First-principles data

ordered Hf0.5Ti0.5O2 [P21, No. 4], neutral vacancy on the Ti sublattice (VTi), 24 atoms/cell by DFT (PBEsol) => calculated widest gap near the Fermi level 2.455 eV, calculated gap between filled and empty levels 0.000 eV; vs experiment: Hf0.5Ti0.5O2 (orthorhombic, Pbcn): optical gap 3.42 eV (nanostructure, nanocrystalline sputtered film, allowed indirect transition, optical transmission)
Cd3HgTe3S [Cm, No. 8] by SevenNet-l3i5 (machine-learned potential) => bulk modulus 36 GPa